Computed values

Within r²SCAN, LaMg5Zn2 (space group Immm) is found to have a volume of 22.8 Å³ per atom.